formula; case; theory; remark; result
NH2NH adsorbed on O-precovered Ru(10-15) with 8.9 O atoms per nm²; periodic surface cell of 1.35 square nanometres; RPBE//rev-vdW-DF2; "the same calculation in rev-vdW-DF2 missed its lab check on clean surfaces; the layer rearranges into a higher form than its reference, and a lower one may exist; the search may have missed a lower arrangement of the layer"; "energy of formation from NH3(g) and H2(g) 1.54 eV; coverage-induced change in adsorption energy from the clean surface (positive if weaker) 0.60 eV"
C vacancy near the interface of a SiO2 layer on 4H-SiC(11-20); 5.3 Å into the 4H-SiC from interface 1, at a site bonded to 4 Si, Fermi level at the VBM of 4H-SiC, against graphite; HISS; "one site in one model; not checked against measurements"; "defect formation energy E_f for q = +2 1.40 eV; defect formation energy E_f for q = +1 3.28 eV; defect formation energy E_f for q = 0 5.24 eV; defect formation energy E_f for q = -1 8.48 eV; defect formation energy E_f for q = -2 11.59 eV"
cyclo[C(O)CH2CH2CCHCH2CH2CH] adsorbed on Pt(111); -; RPBE//rev-vdW-DF2; the same calculation in rev-vdW-DF2 missed its lab check; formation energy relative to H2O(g), CH4(g) and H2(g) 10.72 eV
Ir(100) with an adsorbed Ir atom; -; optB88-vdW//rev-vdW-DF2; the same calculation in rev-vdW-DF2 missed its lab check; formation energy, Ir(s) reference 0.74 eV
atomic P adsorbed on Al/Cu-terminated θ-CuAl2(101); -; RPBE//rev-vdW-DF2; the same calculation in rev-vdW-DF2 missed its lab check; energy of formation from PH3(g) and H2(g) -0.47 eV
O interstitial near the m-HfO2(001)/a-SiO2 interface; 0.1 Å into the amorphous SiO2 from interface 2, bonded to 2 Si at charge 0, bonded to 2 Si at charge -2, Fermi level at the VBM of monoclinic HfO2, against O2 molecules; HSE; "one site in one model; the defect moves or rebonds away from this site; not checked against measurements"; defect formation energy E_f for q = 0 1.68 eV
interstitial O in amorphous In-Ga-Zn oxide (In:Ga:Zn = 3:2:1); mean over 4 sites with 2 In + 1 Ga around the defect's anion, Fermi level at the conduction band minimum, against ½O2; HSE; "a learned potential made the glass; not checked against measurements, and a related check on crystals missed"; E^f (q = -2) -0.74 eV
oxygen vacancy near the Al2SiO5/GaN(0001) interface; 0.8 Å into the amorphous Al2SiO5 from interface 1, the Ga face, (0001), of GaN against Al2SiO5, at a site bonded to 2 Al + 1 Ga, Fermi level at the VBM of GaN, against O2 molecules; HISS; "one site in one model; a lower structure may be missing; not checked against measurements"; defect formation energy E_f for q = +2 -0.58 eV
Hf(N(CH3)2)3Cp adsorbed on Si-terminated HfSi(210) (axes b < c < a); -; rev-vdW-DF2; this method missed its lab check; "E_form vs. Hf(N(CH3)2)3Cp(g) -1.62 eV; ΔEf [Hf(s), CH4(g), NH3(g), H2(g) reference] 7.47 eV"
Si vacancy (V_Si) near the interface of a coherent Si0.5Ge0.5 film on Si(001); 7.5 Å into the Si from interface 1, at a site bonded to 4 Si, Fermi level at the VBM of Si0.5Ge0.5, against Si; HISS; "one site in one model; not checked against measurements"; "defect formation energy E_f for q = +2 5.25 eV; defect formation energy E_f for q = +1 4.91 eV; defect formation energy E_f for q = 0 4.83 eV; defect formation energy E_f for q = -1 5.18 eV; defect formation energy E_f for q = -2 5.85 eV"
NiCl on the Ni/Si-terminated (111) surface of NiSi at an initial CH3 coverage of 5.2 nm⁻²; periodic surface cell of 1.16 square nanometres; r2SCAN+rVV10//rev-vdW-DF2; the same calculation in rev-vdW-DF2 missed its lab check on clean surfaces; "formation energy relative to Ni(s), HCl(g) and H2(g) -1.22 eV; coverage-induced change in adsorption energy from the clean surface (positive if weaker) 0.83 eV"
N on the Si site near the interface of SiO2 on Si(001); 1.5 Å into the Si from interface 2, at a site bonded to 2 O + 2 Si, Fermi level at the VBM of Si, against N2 molecules and Si; HISS; "one site in one model; a nearby site is lower; a lower state of another sort isn't counted; not checked against measurements"; defect formation energy E_f for q = -3 9.37 eV
interstitial H near the interfaces of the Si(001)/SiO2/ZrO2 stack; 1.4 Å into the amorphous ZrO2 from interface 3, the second interface of SiO2 with ZrO2, bonded to 1 O at charge +1, bonded to 2 Zr at charge -1, Fermi level at the VBM of Si, against H2 molecules; r²SCAN; "one site in one model; not converged with the cell's size; not checked against measurements"; defect formation energy E_f for q = -1 0.44 eV
atomic N adsorbed on Si-terminated TaSi2(10-12) precovered with 7.9 Si per nm²; 1.53 nm² cell; r2SCAN+rVV10//rev-vdW-DF2; "the same calculation in rev-vdW-DF2 missed its lab check on clean surfaces; the surface itself rearranges"; "energy of formation from NH3(g) and H2(g) -0.20 eV; coverage-induced change in adsorption energy from the clean surface (positive if weaker) 0.24 eV"
V_Mo near the a-HfO2/1L-MoS2 interface; 3.0 Å into the monolayer MoS2 from interface 1, at a site bonded to 6 S, Fermi level at the VBM of monolayer MoS2, against bcc Mo; r2SCAN+rVV10; "one site in one model; includes a wider rearrangement of the stack; the carrier is trapped on other atoms nearby; not converged with the cell's size; not checked against measurements"; "defect formation energy E_f for q = +3 4.48 eV; defect formation energy E_f for q = +1 5.81 eV; defect formation energy E_f for q = 0 6.98 eV"
CH3CHI on the (110) surface of molybdenum precovered with 10.7 CO species per nm²; periodic surface cell of 1.12 square nanometres; rev-vdW-DF2; "this method missed its lab check on clean surfaces; the layer rearranges into a higher form than its reference, and a lower one may exist; an adsorbed state may be short-lived"; formation energy relative to CH4(g), HI(g) and H2(g) 2.19 eV
interstitial H near the interfaces of the Si(110)/SiO2/HfO2 stack; 0.1 Å into the Si from interface 1, the upper (110) face of Si against SiO2, bonded to 1 O at charge +1, bonded to 1 Si at charge -1, Fermi level at the VBM of Si, against H2 molecules; HSE; "one site in one model; its depth differs with its charge; not checked against measurements"; defect formation energy E_f for q = +1 0.05 eV
HfHCl2 adsorbed on Hf/N-terminated HfN(100); -; RPBE//rev-vdW-DF2; the same calculation in rev-vdW-DF2 missed its lab check; formation energy relative to Hf(s), HCl(g) and H2(g) -3.94 eV
Si on Hf's site near the interface of HfO2 on Si(001); 6.2 Å into the amorphous HfO2 from interface 1, the upper (001) face of Si against HfO2, at a site bonded to 6 O, Fermi level at the VBM of Si, against Si and hcp Hf; HSE; "one site in one model; not converged with the cell's size; a hybrid's energy for a metal is a doubtful reference; not checked against measurements"; defect formation energy E_f for q = 0 1.63 eV
interstitial O near the SiO2/Si0.75Ge0.25(001) interface, with the Si0.75Ge0.25 strained to Si; 7.0 Å into the Si0.75Ge0.25 from interface 2, bonded to 2 Si at charge 0, Fermi level at the VBM of Si0.75Ge0.25, against O2 molecules; HSE; "one site in one model; not converged with the cell's size; not checked against measurements"; defect formation energy E_f for q = 0 -2.72 eV
interstitial H near the interface of SiO2 on Si0.5Ge0.5(001) strained to Si; 0.6 Å into the amorphous SiO2 from interface 1, bonded to 2 Si at charge +1, bonded to 1 Si at charge -1, Fermi level at the VBM of Si0.5Ge0.5, against H2 molecules; r²SCAN; "one site in one model; its rebonding leaves an atom further out short of a bond; not checked against measurements"; "defect formation energy E_f for q = 0 1.29 eV; defect formation energy E_f for q = -1 1.18 eV"
H interstitial near the amorphous Al2O3/amorphous Si3N4 interface; 2.4 Å from interface 2 in a-Si3N4, bonded to 1 N for q = +1 and to 1 Si for q = -1, EF at the VBM of a-Si3N4, relative to H2 molecules; HISS; "one site in one model; its depth differs with its charge; not checked against measurements"; defect formation energy E_f for q = +1 -3.74 eV
ZrCpCl adsorbed on Al-terminated D023-ZrAl3(110); -; r2SCAN+rVV10//rev-vdW-DF2; the same calculation in rev-vdW-DF2 missed its lab check; ΔEf [Zr(s), CH4(g), HCl(g), H2(g) reference] 2.11 eV
O(ads) on Rh(111) with an existing CHC coverage of 3.0 nm⁻²; periodic surface cell of 1.01 square nanometres; rev-vdW-DF2; this method missed its lab check on clean surfaces; "energy of formation from H2O(g) and H2(g) 0.39 eV; coverage-induced change in adsorption energy from the clean surface (positive if weaker) 0.18 eV"
an As vacancy near the interface of Al2O3 on cation-terminated In0.5Ga0.5As(001); 4.9 Å into the In0.5Ga0.5As from interface 1, the upper cation-terminated (001) face of In0.5Ga0.5As against Al2O3, at a site bonded to 2 Ga + 2 In, Fermi level at the VBM of In0.5Ga0.5As, against grey As; r²SCAN; "one site in one model; not checked against measurements"; defect formation energy E_f for q = -1 3.37 eV
V_W near the a-Al2O3/1L-WSe2 interface; 3.2 Å into the monolayer WSe2 from interface 2, at a site bonded to 6 Se, Fermi level at the VBM of monolayer WSe2, against bcc W; HISS; "one site in one model; the carrier is trapped on other atoms nearby; a hybrid's energy for a metal is a doubtful reference; not checked against measurements"; "defect formation energy E_f for q = -1 6.59 eV; defect formation energy E_f for q = -2 7.58 eV"
interstitial Zn near the interface of amorphous HfO2 on amorphous In3GaZn2O8; 2.7 Å into the amorphous In3GaZn2O8 from interface 2, bonded to 4 O at charge +2, Fermi level at the VBM of amorphous In3GaZn2O8, against hcp Zn; HISS; "one site in one model; includes a wider rearrangement of the stack; the defect moves or rebonds away from this site; a hybrid's energy for a metal is a doubtful reference; not checked against measurements"; defect formation energy E_f for q = +2 -6.23 eV
a Ge vacancy near the interface of HfO2/SiO2 on Si0.75Ge0.25(001) strained to Si; 7.3 Å into the Si0.75Ge0.25 from interface 4, the lower (001) face of Si0.75Ge0.25 against SiO2, at a site bonded to 1 Ge + 3 Si, Fermi level at the VBM of Si0.75Ge0.25, against Ge; HSE; "one site in one model; a nearby site is lower; a lower state of another sort isn't counted; not converged with the cell's size; not checked against measurements"; defect formation energy E_f for q = +1 3.44 eV
Co(CH3CH(CH3)NC(CH2)NCH(CH3)CH3)(ads) on CoSi2(110) terminated by a mixed Co/Si layer; -; optB88-vdW//rev-vdW-DF2; the same calculation in rev-vdW-DF2 missed its lab check; ΔEf [Co(s), CH4(g), NH3(g), H2(g) reference] 4.96 eV
V_Al near the interfaces of Si3N4 on polar-terminated Al0.25Ga0.75N; 3.9 Å into the Al0.25Ga0.75N from interface 2, the N face, (000-1), of Al0.25Ga0.75N against Si3N4, at a site bonded to 4 N, Fermi level at the VBM of Al0.25Ga0.75N, against fcc Al; r²SCAN; "one site in one model; a nearby site is lower; a lower state of another sort isn't counted; not checked against measurements"; defect formation energy E_f for q = -2 11.86 eV
CHCHC(ads) on NiAl(100) with Al termination; -; rev-vdW-DF2; this method missed its lab check; energy of formation from CH4(g) and H2(g) 3.27 eV
O at an interstitial site in amorphous Ga-Zn oxide (Ga:Zn = 5:1 at. ratio); at a site where it rests at charge 0 as a peroxide ion, with O bonded to Ga at 1.89 Å, and O bonded to Ga at 1.93 Å, Ga at 1.96 Å, Fermi level at the conduction band minimum, against ½O2; HISS; "a learned potential made the glass; not checked against measurements, and a related check on crystals missed; a single hole may be bound too weakly; one site in one model; a lower form of another sort isn't counted"; E^f (q = -1) -0.17 eV